compound & space group & case & method & remark & result & expt. \\
\hline
BLaNi$_4$ & P$\bar{3}$1m & P incorporated on the B sublattice, 1 in 6 & r2SCAN meta-GGA & - & lattice constant a 5.107 Å; lattice constant c 6.980 Å; mean distance from the doped site to its 6 nearest neighbours 2.175 Å; change in volume per atom 2.032 % & - \\
Cs$_2$GeP$_2$ & Ibam & - & r2SCAN meta-GGA & - & lattice constant a 7.537 Å; lattice constant b 14.37 Å; lattice constant c 6.402 Å & - \\
trigonal GeSb$_4$Te$_7$ & - & Ca incorporated on the Sb sublattice (site 2 of 2), 1 in 12 & r2SCAN+rVV10 & - & lattice constant a 4.274 Å; lattice constant c 24.06 Å; mean distance from the doped site to its 6 nearest neighbours 3.152 Å; change in volume per atom -0.128 % & - \\
CuSbSnS4 & Imma & Hg substituting for Sb, 1 in 4 & DFT (PBEsol) & - & lattice constant a 7.404 Å; lattice constant b 7.590 Å; lattice constant c 10.47 Å; mean distance from the doped site to its 6 nearest neighbours 2.675 Å; change in volume per atom -1.307 % & - \\
BaGeO$_4$Sr & P2$_1$/m & - & HSE06 hybrid DFT & - & lattice constant a 5.868 Å; lattice constant b 6.000 Å; lattice constant c 7.209 Å & - \\
ZrCo3B2 & R-3m & Ti substituting for Zr (site 1 of 2), 1 in 6 & r2SCAN meta-GGA & - & lattice constant a 8.327 Å; lattice constant c 8.933 Å; mean distance from the doped site to its 20 nearest neighbours 2.877 Å; change in volume per atom -1.096 % & - \\
chalcopyrite CdSiAs2 & I-42d & Sc substituting for Cd, 1 in 8 & r2SCAN meta-GGA & - & lattice constant a 5.951 Å; lattice constant c 10.87 Å; mean distance from the doped site to its 4 nearest neighbours 2.646 Å; change in volume per atom 0.442 % & - \\
MgTl2CoF6 & Fm-3m & Ga substituting for Co, 1 in 4 & r2SCAN meta-GGA & - & lattice constant a 8.222 Å; change in volume per atom 0.911 % & - \\
La$_3$N$_3$Pd$_2$Si$_2$ & I4/mmm & Ga incorporated on the Si sublattice, 1 in 10 & r2SCAN meta-GGA & - & lattice constant a 3.904 Å; lattice constant c 22.60 Å; mean distance from the doped site to its nearest neighbour 1.901 Å; change in volume per atom 0.346 % & - \\
Ba$_{15}$Bi$_4$LaSe$_8$ & Pm & - & r2SCAN meta-GGA & - & lattice constant a 10.39 Å; lattice constant b 10.68 Å; lattice constant c 10.58 Å & - \\
GaKSe$_2$ & C2/c & - & DFT (PBEsol) & - & lattice constant a 8.308 Å; lattice constant b 10.47 Å; lattice constant c 6.279 Å; density 3.801 g/cm³; mean distance to the nearest neighbour 2.656 Å; β of the conventional cell 121.4 ° & - \\
Co$_9$Fe & P$\bar{6}$m2 & - & r2SCAN meta-GGA & - & lattice constant a 2.475 Å; lattice constant c 20.39 Å & - \\
alpha-O$_4$Sr$_2$V & - & Mn incorporated on the vanadium sublattice, 1 in 5 & r2SCAN meta-GGA & - & lattice constant a 3.803 Å; lattice constant c 12.62 Å; mean distance from the doped site to its 6 nearest neighbours 1.909 Å; change in volume per atom -0.195 % & - \\
A15 GeNb$_3$ & - & Mg incorporated on the Nb sublattice, 8.33% Mg & r2SCAN meta-GGA & - & lattice constant a 5.156 Å; mean distance from the doped site to its 14 nearest neighbours 3.030 Å; change in volume per atom 0.531 % & - \\
graphite (C) & P63/mmc & Co substituting for C (site 1 of 2), 3.57% Co & rev-vdW-DF2 & - & lattice constant a 2.507 Å; lattice constant c 6.694 Å; mean distance from the doped site to its 3 nearest neighbours 1.676 Å; change in volume per atom 4.616 % & - \\
IrNb$_3$ & Pm$\bar{3}$n & - & r2SCAN meta-GGA & - & lattice constant a 5.150 Å & a = 5.133 Å (A15) \\
Co$_2$Ge$_2$NiPd & P3m1 & Pt incorporated on the Ni sublattice, 1 in 6 & DFT (PBEsol) & - & lattice constant a 4.010 Å; lattice constant c 5.274 Å; mean distance from the doped site to its 11 nearest neighbours 2.645 Å; change in volume per atom 1.665 % & - \\
Mo$_2$Nb$_2$S$_{10}$W & - & vanadium incorporated on the Mo sublattice (site 2 of 2) in a sheet, 1 in 4 & r2SCAN meta-GGA & - & lattice constant a 3.262 Å; lattice constant b 28.25 Å; height between the outermost atoms 3.157 Å; mean distance from the doped site to its 6 nearest neighbours 2.378 Å; change in area per atom -0.310 % & - \\
RuTa$_2$W$_2$ & I4/mmm & - & r2SCAN meta-GGA & - & lattice constant a 3.184 Å; lattice constant c 15.99 Å & - \\
chalcopyrite AgInTe$_2$ & - & Rh incorporated on the Ag sublattice, 1 in 10 & r2SCAN meta-GGA & - & lattice constant a 6.500 Å; lattice constant c 12.81 Å; mean distance from the doped site to its 4 nearest neighbours 2.621 Å; change in volume per atom -0.781 % & - \\
Cu$_2$HgSe$_4$Si & Pmn2$_1$ & - & r2SCAN meta-GGA & - & lattice constant a 8.039 Å; lattice constant b 6.811 Å; lattice constant c 6.591 Å & - \\
MgPbSSe & P$\bar{6}$m2 & Te incorporated on the S sublattice (next to 6 Mg), 1 in 8 & r2SCAN meta-GGA & - & lattice constant a 3.998 Å; lattice constant c 13.97 Å; mean distance from the doped site to its 6 nearest neighbours 2.900 Å; change in volume per atom 2.603 % & - \\
MoS$_3$TeV & P$\bar{6}$m2 & - & r2SCAN+D3(BJ) & - & lattice constant a 3.254 Å; lattice constant c 25.25 Å & - \\
stannite Cu$_2$GeHgS$_4$ & I$\bar{4}$2m & Mo incorporated on the Ge sublattice, 1 in 5 & r2SCAN meta-GGA & - & lattice constant a 5.541 Å; lattice constant c 10.41 Å; mean distance from the doped site to its 4 nearest neighbours 2.265 Å; change in volume per atom 0.398 % & - \\
C$_5$Ti$_8$ & R$\bar{3}$m & Ge incorporated on the C sublattice (site 3 of 3), 1 in 10 & r2SCAN meta-GGA & - & lattice constant a 6.226 Å; lattice constant c 14.95 Å; mean distance from the doped site to its 6 nearest neighbours 2.344 Å; change in volume per atom 4.425 % & - \\
Fe$_2$GeO$_5$ & Cmcm & - & r2SCAN meta-GGA & - & lattice constant a 3.723 Å; lattice constant b 9.853 Å; lattice constant c 9.703 Å; density 4.932 g/cm³; mean distance to the nearest neighbour 1.888 Å; shortest distance between two atoms 1.827 Å & - \\
Ba6PtS5 & C2/m & - & HSE06 hybrid DFT & - & lattice constant a 7.852 Å; lattice constant b 13.60 Å; lattice constant c 7.851 Å; density 4.955 g/cm³; mean distance to the nearest neighbour 3.196 Å; β of the conventional cell 109.5 ° & - \\
BaKSb & P6$_3$/mmc & - & r2SCAN meta-GGA & - & lattice constant a 6.031 Å; lattice constant c 7.449 Å; density 4.220 g/cm³; mean distance to the nearest neighbour 3.563 Å; shortest distance between two atoms 3.482 Å & - \\
AsGa$_4$Sb$_3$ & Cm & Al incorporated on the Ga sublattice (site 2 of 6), 3.12% Al & HSE06 hybrid DFT & - & lattice constant a 14.76 Å; lattice constant b 8.522 Å; lattice constant c 7.375 Å; mean distance from the doped site to its 4 nearest neighbours 2.586 Å; change in volume per atom -0.025 % & - \\
Cu$_3$PS$_4$ & Pmn2$_1$ & Sb incorporated on the S sublattice (site 2 of 3), 6.25% Sb & r2SCAN meta-GGA & - & lattice constant a 7.231 Å; lattice constant b 6.356 Å; lattice constant c 6.120 Å; mean distance from the doped site to its 4 nearest neighbours 2.476 Å; change in volume per atom 2.568 % & - \\
Mo$_2$Nb$_3$W & Cmmm & - & r2SCAN meta-GGA & - & lattice constant a 4.543 Å; lattice constant b 13.73 Å; lattice constant c 3.215 Å & - \\
wolframite-type MoNiO$_4$ & - & Cr incorporated on the Ni sublattice, 1 in 4 & r2SCAN meta-GGA & not the ground state & lattice constant a 4.561 Å; lattice constant b 5.629 Å; lattice constant c 4.883 Å; mean distance from the doped site to its 6 nearest neighbours 1.981 Å; change in volume per atom -0.364 % & - \\